[PET-OMat-S (machine-learned potential)] MnFePt6 (P4/mmm), (100) in-plane biaxial strain of +0.8%: strain energy per atom = 1.318 meV atom⁻¹, mean biaxial stress (tension positive) = 1.708 GPa